Computed values

ZrO2:Ge (6.25 cat%) in the monoclinic P21/c phase, coherent with the (001) plane of the polar phase at +3% biaxial strain, in its own most stable orientation, one SQS supercell (Zr30Ge2O64) by r2SCAN+rVV10 → average dynamical charge of Ge, Born (transverse) 4.37 e, average dynamical charge of Zr, Born (transverse) 5.26 e, average dynamical charge of O, Born (transverse) -2.60 e
Ge:ZrO2, tetragonal P42/nmc, 6.25% cation-site substitution with 3.12% O-site vacancies that are not charge-compensated, fully relaxed Zr30Ge2O62 supercell, one special quasi-random structure by r2SCAN+rVV10 → average dynamical charge of Ge, Born (transverse) 2.91 e, average dynamical charge of Zr, Born (transverse) 5.44 e, average dynamical charge of O, Born (transverse) -2.73 e